Simulation summary

IrCuSn4 in P4/mmm; PBEsol; average volume per atom: 21.4 Å3/atom
B5N4Sb in I-4, tetragonal; HSE06; calculated band gap E_g: 3.55 eV
Heusler Co2MnSb, under 6 GPa; HSE06 (remark: without LO-TO splitting); top zone-centre optical mode: 254 cm^-1
BaMg2AgZn in I4mm, tetragonal; PBEsol; formation enthalpy: -0.17 eV/atom
HfVI6 in P-31m, trigonal; PET-OMat-S+D3(BJ) (machine-learned potential) (remark: not the ground state); average volume per atom: 35.7 Å3/atom
PbSi9 in Imm2, orthorhombic; PBEsol; average volume per atom: 21.5 Å3/atom
Tl2HgSiSe4 in I-42m, tetragonal, shear strain of +3.6% between the [110] and [001] directions; PBEsol (remark: without LO-TO splitting); top zone-centre optical mode: 386 cm^-1
Ba2IrNiO6 in Fm-3m, +2% biaxial strain in the (001) plane; PBEsol (remark: without LO-TO splitting); top zone-centre optical mode: 676 cm^-1
Cs2KCl3 in P-3m1, trigonal; HSE06; average volume per atom: 39.4 Å3/atom
InSbS3 in Cmc21, orthorhombic, uniaxial strain ε = -2.4% along [010]; HSE06+D3(BJ); lowest optical phonon frequency at Γ (imaginary shown as negative): 36.08 cm^-1
ordered HgCl1.5I0.5 in Pmm2, orthorhombic; rVV10; average volume per atom: 30.4 Å3/atom
Pd3Ag in Cmmm; HSE06 (remark: doubtful: it includes the strain energy of another functional's geometry); formation enthalpy: -0.06 eV/atom
InAl2P3 in P3m1, trigonal, (0001) plane strained biaxially by -0.5%; r2SCAN; E_strain: 0.600 meV atom⁻¹; average in-plane stress (tensile positive): -0.912 GPa
Rb3AuCl2 in Immm, orthorhombic; PBEsol; formation enthalpy: -1.33 eV/atom
RbIn4I5 in I4/m; RS-DDH; calculated band gap E_g: 2.67 eV
AuInTe2 in P1, triclinic, (001) plane strained biaxially by -1.6%; r2SCAN; cell parameter a: 4.623 Å; b-axis lattice constant: 7.314 Å; lattice parameter c: 7.678 Å; calculated density: 7.364 g cm⁻³; average nearest-neighbor distance: 2.683 Å; min. In–1NN distance: 2.802 Å